{"compound": "K2LiFeH6", "space_group": "P4/mmm, #123", "method": "GGA-PBE", "formation enthalpy [eV atom⁻¹]": 0.0}
{"compound": "Zr5CN4", "space_group": "I4/m", "method": "PET-OMat-S (machine-learned potential)", "lowest optical phonon frequency at Γ (imaginary shown as negative) [cm-1]": 158.4}